Simulation summary

With r2SCAN ΔSCF, we obtain for a Zn atom (with a share of the trapped electrons; neighbours O at 1.95, 2.12 and 2.29 Å; nearest metal Zn at 2.50 Å; 2.57 Å from the defect) at interstitial H (charge -1; as a hydroxyl; nearest metals Ga at 2.4 Å, Zn at 2.6 Å, Zn at 2.6 Å, In at 2.8 Å and Ga at 2.9 Å) in amorphous mixed oxide of indium, gallium and zinc in the atomic proportions 2:2:1 (remark: not checked against measurements; a learned potential made the glass; it may ionize in a larger cell; metals trap two of the electrons, and in HSE06 such forms are almost never as stable as charge +1; without the cell's charged background, about 0.2 eV higher per unit of positive charge) a ΔBE(Zn 2p) relative to the Zn mean in the defect-free film of -0.17 eV.